Simulation summary

At the DFT (r2SCAN) level, WMo2Al8 intermetallic (C2/m) shows a N(E) within ~0.4 eV of EF of 0.167 states/eV per atom.
At the hybrid DFT (HSE06) level, Hf3Fe4In intermetallic (C2/m) shows a N(E) within ~0.4 eV of EF of 0.460 states/eV per atom.
According to LAK, a substitutional rhodium impurity at the cobalt site in B2 AlCo (Pm-3m) (1 out of 16) has a N(E) within ~0.4 eV of EF of 0.424 states/eV per atom.
According to DFT-PBEsol, a neutral indium-site vacancy (next to 1 N and 3 P) in Al2In4N3P3 (Cm) (periodic cell with 36 atoms) has a N(E) within ~0.4 eV of EF of 0.130 states/eV per atom.
According to DFT (r2SCAN), a neutral rhodium-site vacancy in barium palladium rhodium germanide BaPdRhGe2 (I-4m2) (periodic cell with 25 atoms) has a N(E) within ~0.4 eV of EF of 0.470 states/eV per atom.
According to HISS, a neutral titanium-site vacancy (site 1 of 3) in hafnium titanium carbide Hf5Ti3C8 (P1) (periodic cell with 48 atoms) has a N(E) within ~0.4 eV of EF of 0.162 states/eV per atom.
According to DFT-PBEsol, Y8CoIr3Pd2 intermetallic (Pm) has a N(E) within ~0.4 eV of EF of 0.552 states/eV per atom and an enthalpy of mixing ΔH_mix from the R-3m end members Y4Ir2Pd and Y4Co2Pd of 2.025 meV atom⁻¹.
At the SG4 level, a substitutional aluminum impurity at the cobalt site in CoPdCuSn intermetallic (P3m1) (1 out of 9) shows a N(E) within ~0.4 eV of EF of 0.896 states/eV per atom.